Computed values

Task: estimate the r²SCAN result for the (201) surface of Li3Ag2AuGa4Al2O12 (C2/m) (remark: may be polar).
Answer: specific surface energy 1.14 J m⁻²

Q: What does r²SCAN give for the (0001) face of GaMo₅ (P3̄m1, No. 164)?
A: The specific surface energy is 2.54 J m⁻².

Q: What does r²SCAN give for the (112̄0) face of C₅₁S (R3, No. 146) (remark: may be polar)?
A: The specific surface energy is 3.73 J m⁻².

Q: What does r²SCAN give for the (101̄2) face of As₃InO₉ (P6̄c2, No. 188) (remark: perhaps lowered by a distortion)?
A: The specific surface energy is 0.63 J m⁻².

Task: estimate the r²SCAN+rVV10 result for the (110) face of LaO₆Ta₂ (C2/m, No. 12).
Answer: specific surface energy 1.16 J m⁻²

Q: What does r²SCAN+rVV10 give for the (100) face of Ge₃K₂Sr₁₄Te₉ (P1, No. 1)?
A: The specific surface energy is 0.59 J m⁻².

Task: estimate the r²SCAN result for the (010) face of Ir₃O₁₄Pb₄Pt (Pmna, No. 53) (remark: perhaps lowered by a distortion).
Answer: specific surface energy 1.18 J m⁻²

Q: What does r²SCAN give for the (001) face of Pd₅ScSn (P4/mmm, No. 123)?
A: The specific surface energy is 1.42 J m⁻².

Q: What does r²SCAN give for the (10-11) surface of YOs3Be2Al6 (P6/mmm)?
A: The specific surface energy is 1.77 J m⁻².

Task: estimate the r²SCAN result for the (011) face of O₂Sn (Pbcn, No. 60).
Answer: specific surface energy 1.56 J m⁻²

Task: estimate the r²SCAN+rVV10 result for the (310) face of In₂KSe₄Tl (P4/mcc, No. 124).
Answer: specific surface energy 0.43 J m⁻²

Task: estimate the r²SCAN result for the (213̄1) face of O₆Ta₃Ti (R3̄, No. 148).
Answer: specific surface energy 1.23 J m⁻²